[r2SCAN on HSE06 geometries] c-Si, complex formed by a substitutional indium dopant and a substitutional gallium dopant, charge -1, spin 1/2, about C3v symmetry, nucleus: Si with 3 Si at 2.34 to 2.35 Å and 1 Ga at 2.37 Å, 2.37 Å from the atom with the most spin, mean of 3 alike: net spin within the atom's Voronoi cell = 0.025 electrons